wurtzite gallium nitride (P6<sub>3</sub>mc, #186), Os-for-Ga substitution, charge +2, spin 1/2, about Cs symmetry, nucleus: Os with 4 N at 1.88 to 1.96 Å, part of the defect and with the most spin | r2SCAN on HSE06 geometries (remark: transition-metal guests' couplings missed their lab check; the orbital term is left out, and may be large; the isotropic part lacks core polarization; in a test radical the isotropic part was over 25% off the all-electron value) | b(¹⁸⁹Os) (with A∥ = a + 2b): -59.1 MHz
α-Al2O3 (R-3c), Os on Al's site, charge 0, spin 1/2, about C3 symmetry, nucleus: Os with 6 O at 2.02 to 2.04 Å, part of the defect and with the most spin | HSE06 (remark: transition-metal guests' couplings missed their lab check; the orbital term is left out, and may be large; the isotropic part lacks core polarization; in a test radical the isotropic part was over 25% off the all-electron value) | b(¹⁸⁹Os) (with A∥ = a + 2b): 79.9 MHz
wurtzite AlN (P63mc), Os on Al's site, charge -1, spin 1, about C3v symmetry, nucleus: Os with 4 N at 2.11 to 2.17 Å, part of the defect and with the most spin | PBEsol on HSE06 geometries (remark: transition-metal guests' couplings missed their lab check; the orbital term is left out, and may be large; the isotropic part lacks core polarization) | b(¹⁸⁹Os) (with A∥ = a + 2b): -76.0 MHz
tetragonal strontium titanate (I4/mcm, #140), Os-for-Ti substitution, charge +1, spin 3/2, about C1 symmetry, nucleus: Os with 6 O at 1.93 to 1.96 Å, part of the defect and with the most spin | HSE06 (remark: transition-metal guests' couplings missed their lab check; some of the distortion may be the host's own; the orbital term is left out, and may be large; the isotropic part lacks core polarization; in a test radical the isotropic part was over 25% off the all-electron value) | b(¹⁸⁹Os) (with A∥ = a + 2b): 0.14 MHz
bixbyite In2O3 (Ia-3), Os on In's site, charge +3, spin 1, on the In site with 6 O at a mean 2.19 Å, about C2 symmetry, nucleus: Os with 6 O at 1.85 to 2.08 Å, part of the defect and with the most spin | DD-PBE0 on HSE06 geometries (remark: transition-metal guests' couplings missed their lab check; the orbital term is left out, and may be large; the isotropic part lacks core polarization) | b(¹⁸⁹Os) (with A∥ = a + 2b): 26.9 MHz
monoclinic gallium oxide, Os-for-Ga substitution, charge +2, spin 3/2, on the Ga site with 6 O at a mean 2.00 Å, about Cs symmetry, nucleus: Os with 6 O at 1.92 to 2.00 Å, part of the defect and with the most spin | HSE06 (remark: transition-metal guests' couplings missed their lab check; the orbital term is left out, and may be large; the isotropic part lacks core polarization; in a test radical the isotropic part was over 25% off the all-electron value) | b(¹⁸⁹Os) (with A∥ = a + 2b): 1.72 MHz